First-principles data

Q: What does one-shot HSE06 on r²SCAN+rVV10 orbitals and geometries give for a free-standing (001) slab of tetragonal (P42/nmc) ZrO2 with 2 cation layers (pristine surface, indexed using lattice parameters 3.6, 3.6 and 5.2 Å) (remark: not checked against measurements; the k-mesh can miss a band edge)?
A: The EA (bulk band edge, mean of both faces) is 2.40 eV.

Q: What does LAK on r²SCAN geometries give for an In atom (bonded to 6 O; 3.67 Å from the defect) at an O vacancy holding one H (charge -1; as H on metal; the missing O was bonded to 2 In and 2 Zn; nearest metals Zn at 1.5 Å, In at 2.1 Å, In at 2.2 Å, Zn at 2.4 Å and In at 3.4 Å) in non-crystalline In–Ga–Zn oxide with [In]:[Ga]:[Zn] = 2:1:1 (remark: such values missed their lab check, which had only other elements; a learned potential made the glass; it may ionize in a larger cell; metals trap two of the electrons, and in HSE06 such forms are almost never as stable as charge +1; the sign means little, as η is near 1)?
A: The ¹¹⁵In quadrupolar coupling constant C_Q is 177 MHz.

Q: What does DD-PBE0 on HSE06 geometries give for a vacancy of Hf in HfSiO4 (space group I41/amd) (charge -1, spin 1/2, about C1 symmetry, nucleus: Hf with 8 O at 2.10 to 2.26 Å, 4.55 Å from the atom with the most spin) (remark: this charge is never the stable one; the isotropic part lacks core polarization)?
A: The isotropic component of the ¹⁷⁷Hf hyperfine tensor is -1.17 MHz and the axial hyperfine constant b of hafnium-177 with A∥ = a + 2b is 0.05 MHz.

Task: estimate the rev-vdW-DF2 result for AlHMe2 adsorbed on bare NiAl(110) (molecular adsorption, coverage 1.08 nm⁻²) (remark: partly dissociated, with a bond stretched by over 18%).
Answer: closest bonding distance of adsorbate H to surface Ni 1.55 angstrom

Task: estimate the ωB97M-V without VV10//ωB97X-D3(BJ) result for gaseous MnBr3 (name: manganese tribromide).
Answer: μ_tot 0.39 D

Q: What does PBEsol give for Nb on Au's site in Au (space group Fm-3m) (remark: this method missed its lab check)?
A: The ΔE^f (hydrostatic, ΔV/V_0 = -1.5%) is 11 meV, the ΔE^f (hydrostatic, ΔV/V_0 = +1.5%) is -10 meV, the change in defect formation energy at -2% biaxial strain in the (111) plane is -57 meV, the change in defect formation energy at +2% biaxial strain in the (111) plane is -61 meV, the ΔE^f (σ ∥ [100], ε = -1%) is -4 meV and the ΔE^f (σ ∥ [100], ε = +1%) is -6 meV.

Task: estimate the PBEsol (partly with r²SCAN force constants) + T-matrix and Boltzmann transport result for Mo(Si) in 4H-silicon carbide (4H phase, silicon k position, q = +2, 1×10²⁶ defects/m³, no scattering by free electrons or holes) (remark: the same calculation in r2SCAN missed its lab check on dopants that give free carriers; the defect's scattering is probably a little low; from a small supercell, whose images affect the defect strongly).
Answer: average defect scattering rate of 2 THz phonons from the force-constant difference alone 0.30 ns⁻¹, average defect scattering rate of 3 THz phonons from the force-constant difference alone 1.5 ns⁻¹, average defect scattering rate of 4 THz phonons from the force-constant difference alone 5.0 ns⁻¹, average defect scattering rate of 6 THz phonons from the force-constant difference alone 33 ns⁻¹, average defect scattering rate of 8 THz phonons from the force-constant difference alone 74 ns⁻¹ and average defect scattering rate of 12 THz phonons from the force-constant difference alone 56 ns⁻¹

Q: What does r²SCAN+rVV10 give for a free-standing (01-11) film of 2 cation layers cut from hexagonal (P-3m1) La2O3 (pristine surface, indexed using lattice parameters 3.9, 3.9 and 6.1 Å) (remark: not checked against measurements)?
A: The surface stress σ_s parallel to the 3.93 Å side of the cell (+ tensile, − compressive) is 1.79 N/m, the in-plane surface stress normal to the 3.93 Å lattice vector (positive = tensile) is 0.97 N/m and the surface shear stress magnitude along the 3.93 Å cell vector is 0.01 N/m.

Q: What does rev-vdW-DF2 on r²SCAN+rVV10 geometries give for the reaction S-S + HF → S-F + H-S of one molecule with one S-S bond in GeS2 in non-crystalline form (at one 2.05 Å bond picked for a low transition state and as typical, with the attacked S bonded to 1 S and 1 Ge, and the leaving S to 1 S and 1 Ge at an angle of 100° to the bond) (remark: barely checked against measurements; a learned potential made the glass; other bonds change too; probably about 0.2 eV too low, to judge by coupled cluster on molecules; the highest of 2 saddles; a higher saddle may lie on the way)?
A: The relative TS energy ΔE_TS (w.r.t. the gas-phase reactant and guest-free glass) is 1.81 eV and the ΔE‡ relative to the molecule's lowest minimum beside the bond is 2.13 eV.

Q: What does ωB97M-V//r²SCAN+rVV10 give for the reaction Al(CH3)* + F* + Al(CH3)3(g) → Al(CH3)2* + AlF(CH3)2(g) at a top Al atom (originally bonded to 3 F and 3 O) on F-terminated α-Al2O3(0001) (10.2 F/nm²) (rebuilt surface structure, A_cell = 1.37 nm²) (remark: not checked against measurements; a state may be metastable; the starting site has a lower form; the surface has many rebuilt forms, and lower ones may exist)?
A: The reaction energy of the ligand's uptake is 0.98 eV.

Q: What does PBEsol ΔSCF on r²SCAN+rVV10 geometries give for a Cl atom (bonded to Al, and to Hf of the surface; one of 2 alike) of intact adsorbed AlCl3 on hydroxylated monoclinic HfO2(-111), with 2.3 terminal OH and 2.3 bridging OH per nm² (coverage 0.76 per nm²) (remark: its lab check passed, but had no case like this)?
A: The Cl 2p3/2 binding energy (referenced to the vacuum level of the adsorbate-free surface, calibrated to one measured line) is 203.82 eV.

Q: What does HSE06 give for C(O)–B(Si) in alpha-quartz silica (charge -1, spin 1, about C1 symmetry, nucleus: B with 3 O at 1.47 Å and 1 C at 1.59 Å, part of the defect, 1.59 Å from the atom with the most spin)?
A: The ¹¹B quadrupolar coupling constant C_Q is -1.06 MHz, the EFG asymmetry parameter η is 0.15, the N↑ − N↓ in the atom's Voronoi cell is 0.006 electrons, the site-projected net spin of s character (PAW sphere) is -0.008 electrons and the atomic p spin population ρ_p (PAW sphere) is -0.020 electrons.

Task: estimate the B2GP-PLYP-D3(BJ)//ωB97X-D3(BJ) result for the reaction IrOCl(g) + e⁻ → IrCl(g) + O⁻(g) (remark: not checked against measurements).
Answer: 0 K thermochemical limit for the reaction 4.22 eV

Task: estimate the HSE06-D3(BJ)//r²SCAN+rVV10 with a ωB97M-V cluster correction result for the etch step (*Si)SiF3 + F(g) → *Si• + SiF4(g) (F• breaking the last Si-Si back bond; once the site has reacted with 2 F2) on Si(100)-(2×1), with one F on each dimer atom (1.18 nm² cell) (remark: not checked against measurements; its electronic state is in doubt).
Answer: final-state energy before desorption, relative to the separated reactants -4.72 eV and desorption energy of the product molecule 0.38 eV

Task: estimate the r²SCAN + T-matrix and Boltzmann transport result for a vacancy on the N sublattice of β-silicon nitride (6h position of the nitrogen sublattice, defect charge +1, 1×10^20 defects per cm³, scattering by free carriers ignored) (remark: this method missed its lab check on dopants that give free carriers; the defect's scattering is probably a little low; this method makes the pure crystal's conductivity far too high; a lower structure may have been missed; this charge state may not be the stable one).
Answer: in-plane (⊥ c) lattice thermal conductivity at 300 K 70.2 W/m·K and c-axis lattice thermal conductivity κ_L at 300 K 124 W/m·K

Task: estimate the B3LYP-D4/C-PCM result for the first transition state in the aqueous oxidation of the Si-Si bond of Si(SiH3)2(OH)-SiH3 (a cluster model of silicon) by HO2⁻ (2 further explicit waters, etchant at 1 mol/L, multistep oxidation; at this point: Si-O forms).
Answer: internuclear distance of the scissile Si–Si bond to the leaving group 2.352 angstrom, modulus of the imaginary frequency ω_i 91 cm⁻¹, forming Si–O bond distance 2.316 angstrom and ∠(incoming group···central atom–leaving group) 81 °

Task: estimate the PBEsol result for palladium diffusing interstitially in wurtzite gallium nitride (path: the lowest for long-range travel within one plane, charge +2) (remark: a change of spin could lower the barrier; a rival form or path lies close; not checked against measurements).
Answer: pressure derivative of the migration barrier, dE_m/dP 3.1 Å3

Task: estimate the PBE0-D3(BJ)//ωB97X-D3(BJ) result for the gas-phase dissociation BMe2(NEt2) → BMe2 + NEt2 (remark: not checked against measurements).
Answer: BDE(0 K) 5.06 eV

Task: estimate the PBE0-D3(BJ) result for the gas-phase reaction Cu(tfac)2 → Cu(tfac) + tfac (tfac: trifluoroacetylacetonato).
Answer: shortest Cu-O distance to the leaving group in the reactant geometry 1.909 angstrom, longest Cu-O bond length to the leaving ligand in the reactant 1.912 angstrom, total WMBO to the leaving ligand 0.58, total Bader charge of the departing ligand in the reactant complex -0.64 e and electronic dissociation energy to unrelaxed fragments 398 kJ mol⁻¹

Task: estimate the B2GP-PLYP-D3(BJ)//ωB97X-D3(BJ) result for the gas-phase dissociative electron attachment e⁻ + RhCp(CO)(OH2) → RhCp(CO)⁻ + H2O (remark: not checked against measurements).
Answer: 0 K thermochemical limit for the reaction -0.85 eV

Task: estimate the DD-r²SCAN result for As(Ga) in CuAu-I ordered InGaAs2 (space group P-4m2) (alloy with ordered site occupancies, energetically preferred defect structure taken separately for each charge) (remark: not checked against measurements).
Answer: relaxation volume in charge state +1 with the Fermi level at the valence band maximum 9.9 Å3, ΔV_rel (q = +1, E_F = E_C) 25.9 Å3, rate of change of the formation energy with equibiaxial tensile strain in (001), charge +1, Fermi level at the top of the valence band -84 meV/% and change in formation energy per unit tensile strain under uniaxial stress along [100] of the tetragonal cell, charge state +1, Fermi level at the valence band maximum -41 meV/%

Q: What does HISS give for Mn(Ga) in monoclinic gallium oxide (Ga sublattice position coordinated by 6 O atoms, mean separation 2.00 Å, total spin magnetization 3 μB (charge state +1), 4 μB (charge state 0)) (remark: such barriers missed their lab check, and real ones can be far lower)?
A: The Marcus-theory energy barrier to electron capture, initial charge +1 is 0.50 eV.

Q: What does optB88-vdW//r²SCAN+rVV10 give for the reaction Mo(MeCp)(CO)2(NO) → Mo(MeCp)(CO)(NO)* + CO (Mo(MeCp)(CO)2(NO) = dicarbonyl(methylcyclopentadienyl)(nitrosyl)molybdenum) on amorphous TiO2 with 4.1 OH per nm² (1.46 nm² cell) (remark: not checked against measurements; one patch of a glass that a learned potential made)?
A: The ΔE_rxn (separated reactants → adsorbed products) is 0.18 eV, the reaction energy from the separated reactants to the separated products is 0.34 eV, the ΔE_rxn (separated reactants → separated products, surface annealed) is 0.18 eV and the desorption energy E_des of the gas-phase product is 0.15 eV.

Task: estimate the RPBE ΔSCF on r²SCAN+rVV10 geometries result for a surface Ru atom (bonded to 9 Ru, and to Zr of the adsorbate; 0.1 Å below the adsorbate-free surface's top heavy atom) beside intact adsorbed ZrCl4 on bare (0001)-oriented ruthenium surface (0.99 nm⁻² coverage) (remark: its lab check passed, but had no case like this).
Answer: binding energy of the Ru 3d5/2 photoemission line (zero at the Fermi level, calibrated using one measured line) 279.53 eV and Ru 3d5/2 binding energy shift relative to the substrate peak -0.46 eV